With r2SCAN+rVV10, we obtain for the reaction Ru(chd)(CO)3 → Ru(chd)(CO)2* + CO (Ru(chd)(CO)3 = tricarbonyl(1,3-cyclohexadiene)ruthenium) on a-TiO2 slab with 4.1 surface OH per nm² (lateral cell area: 1.46 nm²) (remark: one patch of a glass that a learned potential made) a length of the new Ru-O bond in the product of 2.26 Å. With rev-vdW-DF2//r2SCAN+rVV10, we obtain for the reaction La(NH3)* + NH3(g) → La(NH3)2* at a top La atom (originally bonded to 9 F) on LaF3 (0001) surface (lateral cell area of 1.33 nm²) (remark: not checked against measurements; a state may be metastable) a reaction energy of the ligand's uptake of -0.06 eV. With RPBE//rev-vdW-DF2, we obtain for Cp adsorbed on Ir(111) (remark: the same calculation in rev-vdW-DF2 missed its lab check) a formation energy (against CH4(g) and H2(g)) of 5.62 eV. With PBEsol + Landauer transport, we obtain for Mn at the (11-21)[1-100] symmetric tilt grain boundary in hcp Ru (solute in place of Ru, solute density per area 4.77 nm⁻²) (remark: the same calculation in r2SCAN missed its lab check on pure metals' clean boundaries; the functionals differ widely on the added resistance; what a magnetic solute adds depends strongly on the functional; may not be converged) a specific resistance of one spin channel alone (spin up) of 0.867 fΩ m² and a specific resistance of one spin channel alone (spin down) of 1.06 fΩ m². Calculations on gaseous GeHF3⁻ (doublet, anion of: trifluorogermane) with ωB97X-D3(BJ) yield a Ge-H distance of 1.569 Å, a shortest Ge-F distance (center to ligand) of 1.784 Å, a longest Ge-F distance (center to ligand) of 1.873 Å, a smallest F-Ge-F angle of 93 degrees, a largest F-Ge-F angle of 166 degrees and a smallest F-Ge-H angle of 95 degrees. Calculations on the reaction SiH2Cl* → SiH2* + Cl* (decomposition of an adsorbed fragment; the group's Cl moves to a surface Si atom that is two bonds from its site, and its Si atom bonds to a surface Si atom that is bonded to its site) at neighbouring atoms of two dimers in one row (Si-SiH2Cl and Si-Cl) on otherwise adsorbate-free Si(001)-(2×1) (2.36 nm² slab cell) with transition-state theory on RPBE//r2SCAN+rVV10 (remark: r2SCAN+rVV10 missed its lab check on barriers; a spin crossing wasn't calculated; its electronic state is in doubt) yield a log10 of the rate constant of crossing the barrier in s⁻¹ (400 °C) of 6.8, a log10 of the rate constant of crossing the barrier in s⁻¹ (600 °C) of 8.0, a log10 of the rate constant of crossing the barrier in s⁻¹ (800 °C) of 8.8 and a log10 of the rate constant of crossing the barrier in s⁻¹ (1000 °C) of 9.3. Calculations on [Ba(C2H3O2)(H2O)7]+ in aqueous media (distorted dodecahedral, singlet, ligand bound by 1 carboxyl O; ligand, in any protonation state: acetate) with B3LYP-D4/C-PCM with no outer waters yield a O-H bond length of the most positive H of 0.969 Å, a zero-point energy of 556.4 kJ/mol and a coordination number of Ba of 8. With HSE06 on r2SCAN geometries, we obtain for an O atom (bonded to 4 In; 3.12 Å from the defect) at an O vacancy (charge 0; the missing O was bonded to 1 In, 1 Ga and 1 Zn; nearest metals Zn at 1.5 Å, Ga at 1.7 Å, In at 2.1 Å, Ga at 2.9 Å and Zn at 3.5 Å) in amorphous indium gallium zinc oxide with an atomic ratio of In:Ga:Zn = 2:1:1 (remark: such values missed their lab check; a learned potential made the glass) a quadrupole coupling C_Q of ¹⁷O of 2.61 MHz.